Crystal; Symmetry; Case; Method; Remark; CBM depth below vacuum [eV]; observed
BiSbSe3; -; neutral Se vacancy (VSe) (next to 3 Bi and 3 Sb) in a sheet, supercell of 35 atoms; GGA-PBEsol; -; 4.55; -
ordered In0.5Al0.5P; #160; (11-20)-oriented surface, film 4.0 angstroms in thickness; HSE; -; 3.42; -
chalcopyrite-type zinc tin antimonide; -; (110)-oriented surface, film 8.8 angstroms in thickness; DFT-LDA; -; 4.65; -
ordered Mg0.5Cd0.5S0.5Se0.5; #160; (11-20)-oriented surface, film 6.2 angstroms in thickness; HSE; -; 3.38; -
alpha-SnS; Pnma; sheet, 1 layer; r2SCAN+rVV10; -; 3.05; SnS (Pnma): electron affinity 3.65 eV (single crystal, 300 K, XPS and IPES)
rhombohedral SbI3; R-3; sheet, 1 layer; DFT-LDA; -; 3.95; -
CuPt-ordered Ga0.5Al0.5As; #160; (11-20)-oriented surface, film 8.0 angstroms in thickness; MS2; -; 4.16; -
MoSeTe; -; atomically thin sheet; r2SCAN+SOC; doubtful; 4.94; -
scheelite-type silver perrhenate; -; (001)-oriented surface, film 11.3 angstroms in thickness; GGA-PBEsol; -; 5.31; -
ordered Ge0.25Si0.75; #160; (11-20)-oriented surface, 5.8 Å slab, dangling bonds saturated with H; MS2; -; 3.18; -
InAlO3; #161; (11-20)-oriented surface, film 10.4 angstroms in thickness; GGA-PBE; -; 4.86; -
TiPt2TeSSe4; -; atomically thin sheet; HSE; -; 4.46; -
ordered Mg0.5Zn0.5Te; #160; (11-20)-oriented surface, film 8.8 angstroms in thickness; DFT-LDA; -; 3.74; -
wurtzite cadmium telluride; -; (10-10)-oriented surface, film 12.1 angstroms in thickness; GGA-PBE; -; 4.12; CdTe (zinc blende, F-43m): electron affinity 4.28 eV (300 K)
KMgSb; P63mc; (10-10) surface, 4.2 Å film; r²SCAN; -; 2.33; -
chromium difluoride (CrF2); #14; (010)-oriented surface, film 11.6 angstroms in thickness; HSE; -; 3.26; -